Simulation summary

## calcium selenite (CaSeO₃) (space group P2₁/c, No. 14)
r2SCAN results
calculated density: 3.91 g/cm³
decomposition energy ΔEd (compound minus competing phases): -84 meV per atom
energy of cohesion: 4.66 eV atom⁻¹

## CoIr (20-21) (space group P-6m2, No. 187)
r2SCAN results
surface energy per unit area: 2.55 J/m²

## half-Heusler ZrPdGe (space group F-43m)
HSE06 results
calculated smallest direct gap: 1.70 eV

## Al₅FeIr₄ (space group P4/mmm, No. 123)
r2SCAN results
K0: 243 GPa